{"formula": "isolated Li atom on suspended defect-free single-layer 2H-MoS2, strained 2% biaxially in tension", "xc": "RPBE on r2SCAN+rVV10 geometries", "remark": "the same calculation in r2SCAN+rVV10 missed its lab check; the saddle is unconfirmed", "saddle-point energy for passing through, measured from the free-atom limit [eV]": 2.20}
{"formula": "gas-phase reaction Ir(Me-amd)(CO)2 → Ir(Me-amd)(CO) + CO", "case": "Me-amd: N,N'-dimethylacetamidinate", "xc": "RPBE//PBE0-D3(BJ)", "remark": "not checked against measurements", "enthalpy of reaction at 298 K [kJ mol⁻¹]": 262.1}
{"formula": "a shorted capacitor of polar (Pca21) HfO2 (001) between NiO2-ended LaNiO3(001) electrodes", "case": "8 cation planes thick, cubic perovskite LaNiO3 strained to fit the film, abrupt single-domain model, polarization counted from cubic fluorite", "xc": "r2SCAN+rVV10", "remark": "not checked against measurements", "lower principal value of the electrode's lattice-mismatch strain when fitted to the film (positive if stretched) [%]": -6.6, "higher principal epitaxial strain of the electrode on the film (tensile positive) [%]": -2.7}
{"formula": "dissociative ionization of gaseous SiHF2Cl into SiF2Cl + H⁺ + 2 e⁻ by electron impact", "xc": "ωB97M-V//ωB97X-D3(BJ)", "remark": "not checked against measurements", "thermochemical threshold E_th(0 K) [eV]": 17.61}
{"formula": "CH3OH adsorbed on Mo(110) precovered with 2.3 (Cp) per nm²", "case": "1.75 nm² cell", "xc": "rev-vdW-DF2", "closest O(ads)–Mo(surf) contact [angstrom]": 2.34, "C–H bond length in the adsorbate [angstrom]": 1.10, "C–O bond length in the adsorbate [angstrom]": 1.44, "O–H bond length in the adsorbate [angstrom]": 1.00}
{"formula": "aqueous [Ga(CH3N5)2(OH)2(H2O)2]⁺ ion", "case": "octahedral, singlet, ligand bound by 2 ring N, protonated at ring N ×2; ligand, in any protonation state: 5-aminotetrazolate", "xc": "B3LYP-D4/C-PCM with no outer waters", "Ga–N(ring) bond length [angstrom]": 2.084, "Ga–O distance to the hydroxido ligand [angstrom]": 1.893, "d(Ga–OH2) [angstrom]": 2.156}
{"formula": "SiO2 in non-crystalline form", "case": "reaction Si-O + HF → Si-F + H-O of one molecule with one Si-O bond, single typical site: bond length 1.63 Å, Si under attack with 4 O neighbors, departing O with 2 Si neighbors and a bond angle of 126°", "xc": "PBE0-D3(BJ) on r2SCAN+rVV10 geometries", "remark": "the same calculation in r2SCAN+rVV10 missed its lab check on reaction energies; a learned potential made the glass", "energy of the product minus that of the free molecule plus the empty glass [eV]": 0.41}
{"formula": "clean (110) surface of tungsten", "case": "reaction Hf(NMe2)4 → C8H23HfN4* + H* (by C-H scission; Hf(NMe2)4 = tetrakis(dimethylamido)hafnium) at a full inhibitor layer of N,N-dimethylaniline (bound by PhNMe2 → C8H10N* + ½ H2; 2.0 per nm²), lateral cell area: 1.48 nm²", "xc": "r2SCAN+rVV10", "remark": "not checked against measurements", "E_TS − E(separated reactants) [eV]": 0.46, "energy barrier with respect to the adsorbed state [eV]": 1.37, "ΔE_TS, inhibited minus uninhibited surface, each at its best site [eV]": 4.08, "reaction energy with the products still adsorbed, referenced to the separated reactants [eV]": -0.34}
{"formula": "wurtzite GaN", "case": "H_i, defect charge -1, conc. 1E20 cm-3, w/o free-carrier scattering, directional avg.", "xc": "HSE06 (partly with r2SCAN force constants) + T-matrix and Boltzmann transport", "remark": "the same calculation in r2SCAN missed its lab check on dopants that give free carriers; the defect's scattering is probably a little low", "lattice thermal conductivity (T = 300 K, boundary mean free path Λ_b = 20 nm) [W m-1 K-1]": 18.1, "lattice thermal conductivity (T = 300 K, boundary mean free path Λ_b = 100 nm) [W m-1 K-1]": 43.7, "lattice thermal conductivity (T = 300 K, boundary mean free path Λ_b = 1000 nm) [W m-1 K-1]": 90.1}
{"formula": "gas-phase ion-pair formation e⁻ + AsH2(SMe) → AsH2⁺ + SMe⁻ + e⁻", "xc": "r2SCAN-D4//ωB97X-D3(BJ)", "remark": "not checked against measurements", "thermochemical threshold E_th(0 K) [eV]": 10.33}
{"formula": "amorphous In-Ga-Zn oxide (In:Ga:Zn = 10:1:1)", "case": "O atom (neighbours In at 2.09 Å (which has 3 O), In at 2.20 Å (5 O), In at 2.27 Å (6 O), In at 2.31 Å (6 O); 3.32 Å from the defect) at an O vacancy (charge +1; the missing O was bonded to 3 In; nearest metals In at 1.7 Å, In at 2.1 Å, In at 2.7 Å, In at 3.0 Å and In at 3.5 Å)", "xc": "HSE06 on r2SCAN geometries", "remark": "not checked against measurements; a learned potential made the glass; the structure isn't a minimum in HSE06; this form is never the stable one in HSE06", "oxygen-17 isotropic hyperfine coupling (HFC) [MHz]": -35.6, "¹⁷O hyperfine coupling A_xx (smallest-magnitude principal value) [MHz]": -23.8, "intermediate-magnitude principal component of the oxygen-17 hyperfine interaction [MHz]": -24.1, "¹⁷O hyperfine tensor eigenvalue of greatest magnitude [MHz]": -58.9}
{"formula": "amorphous InGaZnO_x (In/Ga/Zn molar ratio 1/3/6)", "case": "O atom (bonded to 2 Ga and 1 Zn; 3.95 Å from the defect) at an O vacancy holding two H (charge +2; as one H on metal and a hydroxyl; the missing O was bonded to 1 Ga and 3 Zn; nearest metals Ga at 1.8 Å, Zn at 2.1 Å, Zn at 2.3 Å, Zn at 2.8 Å and Zn at 3.3 Å)", "xc": "r2SCAN", "remark": "not checked against measurements; a learned potential made the glass; the structure isn't a minimum in HSE06; without the cell's charged background, about 0.2 eV higher per unit of positive charge; with the core hole its sign may differ", "O 1s binding energy shift without final-state effects, relative to the O average in the defect-free film [eV]": -0.28, "change in the atom's initial-state O 1s binding energy on introducing the defect [eV]": -0.01}
{"formula": "LiSn", "sg": "P2/m", "case": "structure optimized with r2SCAN, axes chosen so that c > a > b", "xc": "PBEsol", "mean Fermi velocity v_F [×10⁵ m/s]": 11.7}
{"formula": "conversion of H2O2 and Si(OH)3(SiH3) to H2O and Si(OH)3(OSiH3) in an aqueous medium", "case": "1 M undissociated species in pure water, implicit solvent only", "xc": "r2SCAN-D4/SMD//B3LYP-D4", "remark": "checked against only a few measurements", "ΔG_rxn at 25 °C [kJ mol⁻¹]": -536.5}
{"formula": "wurtzite-type GaN with boron substituted on 8.33% of the cation sites", "case": "(0001) film, +3% biaxial strain, one Ga44B4N48 SQS, single-domain", "xc": "r2SCAN+rVV10", "remark": "not checked against measurements", "elastic modulus C11 [GPa]": 323, "elastic modulus C12 [GPa]": 93, "elastic modulus C13 [GPa]": 91, "elastic modulus C33 [GPa]": 362, "elastic modulus C44 [GPa]": 106}
{"formula": "dissociation of adsorbed Al(CH3)BrCl into Al(CH3)Cl* and Br* on Al-terminated Al3Ti(110)", "xc": "r2SCAN+rVV10//rev-vdW-DF2", "remark": "the same calculation in rev-vdW-DF2 missed its lab check; the top lies below the separated reactants or products", "activation barrier relative to the adsorbed reactant [eV]": 0.14, "transition-state energy relative to the gas-phase reactant [eV]": -1.77}
{"formula": "m-Hf0.5Zr0.5O2 (010) slab in vacuum (P21/c, 8 cation layers)", "case": "alternating Hf and Zr planes, bare surfaces", "xc": "r2SCAN+rVV10", "remark": "not checked against measurements", "⟨d_M–O⟩ for μ_2-O at the lower-E_vac surface [angstrom]": 1.98, "average QTAIM atomic charge of O coordinated to 2 cations at the surface with the lower vacuum level [e]": -1.24, "⟨d_M–O⟩ for μ_4-O at the lower-E_vac surface [angstrom]": 2.23, "average QTAIM atomic charge of O coordinated to 4 cations at the surface with the lower vacuum level [e]": -1.37}
{"formula": "amorphous Si3N4 with 4.3 NH2 and 4.3 NH per nm²", "case": "reaction N-[C3H7Cl2Si]* + MoO2Cl2 → N-MoOCl2(O[C3H7Cl2Si])* at a full inhibitor layer of trichloro(propyl)silane (bound by Si(nPr)Cl3 + H* → SiC3H7Cl2* + HCl; 2.6 per nm²), less one molecule per cell,, 1.16 nm² cell", "xc": "r2SCAN+rVV10", "remark": "not checked against measurements; its edge-sharing tetrahedra may be unusually reactive; one patch of a glass that a learned potential made; the slab has a lower form", "reaction energy with the products still adsorbed, referenced to the separated reactants [eV]": -0.52}
{"formula": "low-density a-InGaZnO4 model with ρ = 5.53 g·cm⁻³", "case": "In atom (bonded to 6 O at 2.14 to 2.34 Å), defect-free, melt-quenched sample 1", "xc": "r2SCAN with semicore states", "remark": "such values missed their lab check, which had only other elements; a learned potential made the glass", "¹¹⁵In NQCC (C_Q) [MHz]": -180}
{"formula": "reaction Ni(Me-amd)* → Ni* + Me-amd* on Al/Ni-terminated NiAl(110) precovered with 4.3 CN per nm²", "case": "0.94 nm² cell, Me-amd: N,N'-dimethylacetamidinate", "xc": "optB88-vdW//rev-vdW-DF2", "remark": "this method puts whole depositions too far uphill; the surface itself rearranges; the layer rearranges into a higher form than its reference, and a lower one may exist; the search may have missed a lower arrangement of the layer", "ΔE of reaction with adsorbates at infinite separation [eV]": -0.41}
{"formula": "beta-Ga2O3", "case": "Mn_Ga, charge-state-specific ground-state geometry", "xc": "DD-r2SCAN", "remark": "the supercell may bias an open shell's anisotropy; not checked against measurements", "biaxial strain coefficient of the formation energy, (001) plane, tensile strain positive, charge state q = 0 [meV/%]": -24, "strain coefficient of the formation energy for uniaxial stress along [100], tension positive, charge state q = 0 [meV/%]": 20}
{"formula": "MoSi2", "sg": "I4/mmm", "case": "Ru dissolved, chemical potentials bounded by the elemental phases or spontaneous vacancy formation, competing compounds not considered", "xc": "PBEsol on r2SCAN geometries", "remark": "the same calculation in r2SCAN missed its lab check; may not be converged with the cell's size; this route is in doubt", "Mo-rich equilibrium activation enthalpy of diffusion via V_Mo, with its most stable site as the zero of energy [eV]": 9.85, "activation energy for Mo-vacancy-mediated diffusion at equilibrium under Si-rich conditions, referenced to the most stable site [eV]": 8.04}
{"formula": "HfO4Si", "sg": "I41/amd", "case": "La_Hf, charge-state-specific ground-state geometry", "xc": "HSEsol", "remark": "not checked against measurements", "(1+/0) defect level above the top of the valence band [eV]": 0.29, "pressure coefficient of the energy separation from the VBM up to the (+1/0) level [meV/GPa]": -4, "pressure coefficient of the energy separation from the (+1/0) level up to the CBM [meV/GPa]": 27}
{"formula": "tetragonal (P42/nmc) Hf0.5Zr0.5O2 with P on 12.5% of the cation sites and compensating vacancies on 3.12% of the cation sites", "case": "stress-free, one quasi-random Zr14Hf13P4O64 cell", "xc": "HSE06 on r2SCAN+rVV10 geometries", "remark": "not checked against measurements; the tetragonal cell is distorted, and is tetragonal only on average", "calculated energy band gap (counting any defect levels) [eV]": 5.6}
{"formula": "CN_ads on ruthenium (0001)", "xc": "rev-vdW-DF2", "closest C(ads)–Ru(surf) contact [angstrom]": 1.97, "closest N(ads)–Ru(surf) contact [angstrom]": 2.30, "C–N bond length in the adsorbate [angstrom]": 1.24}
{"formula": "gas-phase elimination of an atomic chlorine anion from IrCl2⁻ to leave IrCl", "xc": "ωB97M-V//ωB97X-D3(BJ)", "remark": "not checked against measurements", "dissociation energy D_0 [eV]": 3.37}
{"formula": "conversion of TiI2* and H* to TiI* and HI* on the Si-terminated (210) facet of TiSi (unit cell with b < c < a)", "xc": "RPBE//rev-vdW-DF2", "remark": "no saddle, and the path may rise further", "proposed-path barrier height with the reactants adsorbed far apart as the zero of energy [eV]": 2.12}
{"formula": "H_i defect in amorphous In-Ga oxide, cation ratio In:Ga = 2:1", "case": "averaged over samples, E_F at the CBM, relative to ½H2", "xc": "r2SCAN", "remark": "a learned potential made the glass; the activation energy is too high, to judge by measurements", "formation plus migration energy for long-range diffusion, from the lowest-energy site, charge state +1 [eV]": -0.03}
{"formula": "Rh(CH2CHCCH2)Cp adsorbed on Rh(211)", "xc": "rev-vdW-DF2", "Bader charge on the adsorbate (net) [e]": -0.36, "ΔΦ (after minus before adsorption) at one adsorbate per 1.78 nm² [eV]": -0.69, "harmonic ν_max of the adsorbate [cm^-1]": 3116}
{"formula": "hydroxylated h-La2O3(0001) with 10.0 OH nm⁻²", "case": "Cl atom (in Cl3Hf; bonded to Hf, and to La of the surface; accepting 2 H bonds from O; one of 2 alike) of the adsorbed product of the step O-H* + HfCl4 → O-HfCl3* + HCl, adsorbed at a surface density of 0.83 × 10¹⁴ per cm²", "xc": "PBEsol ΔSCF on r2SCAN+rVV10 geometries", "remark": "not checked against measurements; one of several forms of this termination; the surface is metastable, as it has a lower form; the product may have lower forms; a little less sure, as it converged slowly", "Cl 2p3/2 core-level shift with respect to Hf-bound Cl in gaseous HfCl4 [eV]": -3.81}
{"formula": "isolated Ge⁰–Ba⁰ atom pair", "case": "energies in the center-of-mass system, collision at zero impact parameter, lowest state found", "xc": "scalar-relativistic CCSD(T)", "remark": "not checked against measurements", "r_min at 1000 eV [angstrom]": 0.669, "r_min at 3000 eV [angstrom]": 0.4719}
{"formula": "reaction Ni(EtCp)* → Ni(cyclo[C(CHCH3)CHCHCHCH])* + H* on Ni-terminated δ-Ni2Si(100) (axes b < a < c)", "xc": "r2SCAN+rVV10//rev-vdW-DF2", "remark": "this method puts whole depositions too far uphill", "ΔE of reaction with adsorbates at infinite separation [eV]": -0.21}